Simulation summary

DFT-PBEsol run on MgIrCuAl in F-43m finished: ΔHf = -0.42 eV/atom
MACE-MPA-0 (machine-learned potential) run on ZrSr6O8 in Fm-3m, No. 225 finished: wavenumber of the lowest-lying optical phonon at the Brillouin zone centre (negative if imaginary) = 63.14 cm-1
SG4 run on TiGeO4 in I-4m2, No. 119, -3.6% biaxial strain in the (110) plane (remark: without LO-TO splitting) finished: highest phonon wavenumber at q = 0 (without LO–TO splitting) = 765 cm-1
r²SCAN+D3(BJ)-ATM run on SnCaO3 in Cmcm, No. 63, +1% uniaxial strain along [100] (remark: without LO-TO splitting) finished: highest phonon wavenumber at q = 0 (without LO–TO splitting) = 700 cm-1
optPBE-vdW run on CuRh2Hf in P4/mmm, No. 123 finished: electronic density of states near the Fermi level (within about 0.2 eV) = 0.891 states/eV per atom, ⟨vF⟩ = 2.894 10⁵ m/s, Hill shear modulus = 80.80 GPa, polycrystalline Young's modulus (Hill) = 211.9 GPa, elastic constant C11 = 265.5 GPa, elastic constant C12 = 125.8 GPa
DFT-PBEsol run on In2Sc2LaN5 in Imm2, No. 44 (remark: doubtful) finished: direction-averaged hole mass mh (harmonic mean) = 0.531 m0
DFT (r2SCAN) run on PtNb4 in I4/m, No. 87 finished: V/N = 17.4 A^3/atom
DFT (r2SCAN) run on Hg2Pb5S6Se in Imm2, No. 44 finished: V/N = 33.2 A^3/atom
WC run on Mo2SiGe in Cmmm, No. 65, on the lattice of Ti2SiGe finished: calculated bandgap = 0.00 eV
DFT (r2SCAN) run on Ir2CaB2 in Fddd, No. 70 finished: ΔHf = -0.78 eV/atom
DFT (LDA) run on Ca6Pb2NF in Fm-3m finished: Hill shear modulus = 44.47 GPa, polycrystalline Young's modulus (Hill) = 104.8 GPa, elastic constant C11 = 107.8 GPa, elastic constant C12 = 27.58 GPa, elastic constant C44 = 47.61 GPa, ν_VRH = 0.178
MACE-MPA-0+D3(BJ) (machine-learned potential) run on In2AgLiSe2S2 in C2, No. 5 finished: bulk modulus B0 = 45 GPa